AlI3 adsorbed on the Cu (111) facet by rev-vdW-DF2 (remark: this method missed its lab check) → adsorbate binding energy (negative = attractive) -2.37 eV, formation energy, ΔE_form, using solid Al, HI gas and H2 gas as references -5.08 eV
clean (100) surface of TiN, reaction WF6 → WF5* + F* at a full inhibitor layer of aniline (bound by aniline → C6H6N* + ½ H2; 4.5 per nm²), less one molecule per cell,, surface cell area 1.78 nm², p = 10 Pa by transition-state theory on rev-vdW-DF2//r2SCAN+rVV10 (remark: not checked against measurements; from a constrained structure, not a true saddle; the rate leaves out the wait in a deeper state, so may be far too fast; the top may be a constrained point on the way into the layer; with estimated vibrations) → log10 k_r (reverse reaction, k_r in s⁻¹) at 400 °C -6.3, log10 of the reactive sticking probability at 400 °C -2.4
Ge in Fd-3m, Co on Ge's site at the 30° Shockley partial, Burgers vector 1/6⟨112⟩, line along ⟨110⟩, glide plane (111), core structure: glide set, with its core atoms paired along the line, one defect per 16.1 Å of line by DFT (r2SCAN) → nearest-neighbour distance of Co in the bulk, charge state -2 2.32 Å, Löwdin atomic charge on Co in the bulk (q = -2) 0.74 e, Hirshfeld magnetic moment of Co in the bulk in charge state -2 1.98 μ_B
amorphous Ga2O3, O atom (bonded to 3 Ga; 3.95 Å from the defect) at interstitial H (charge -1; as a hydroxyl; nearest metals Ga at 2.4 Å, Ga at 2.7 Å, Ga at 2.8 Å, Ga at 2.9 Å and Ga at 3.1 Å) by DFT (r2SCAN) (remark: not checked against measurements; a learned potential made the glass; metals trap two of the electrons, and in HSE06 such forms are almost never as stable as charge +1; without the cell's charged background, about 0.2 eV higher per unit of positive charge; with the core hole its sign may differ) → O 1s XPS binding energy shift (initial-state approximation) referenced to the mean of all O sites in the defect-free film 0.07 eV, initial-state chemical shift of the O 1s XPS binding energy from the same atom's defect-free value 0.09 eV